DFT results

formula	space group	method	result
Pt4NiBa2Sb3	P-4m2	r2SCAN	maximum ρλ over the transport axes 85.7 ×10⁻¹⁶ Ω m²
Zn2LiK3F9	P-3m1	r2SCAN	maximum ρλ over the transport axes 218 ×10⁻¹⁶ Ω m²; spin polarization P of the electric current -100 %
Sn3Mo2Zr4C3	C2/c	r2SCAN	maximum ρλ over the transport axes 44.2 ×10⁻¹⁶ Ω m²
Bi2CuTi8	C2/m	r2SCAN	maximum ρλ over the transport axes 49.7 ×10⁻¹⁶ Ω m²
InFe2Y6	Immm	r2SCAN	maximum ρλ over the transport axes 64.4 ×10⁻¹⁶ Ω m²; spin polarization P of the electric current -1 %
GaTa4C3	P63/mmc	r2SCAN	maximum ρλ over the transport axes 20.5 ×10⁻¹⁶ Ω m²
FeCo8	I4/mmm	r2SCAN	maximum ρλ over the transport axes 7.60 ×10⁻¹⁶ Ω m²; spin polarization P of the electric current 58 %
Ba4SrAl5Ge	P-6m2	r2SCAN	maximum ρλ over the transport axes 80.2 ×10⁻¹⁶ Ω m²